1. BaCaZn2Sn2 in Imm2: PET-OMat-S (machine-learned potential) (remark: doubtful: the cell and its end members may not have kept one structure) energy of mixing from BaZnSn and CaZnSn in the P63/mmc structure 32.53 meV/atom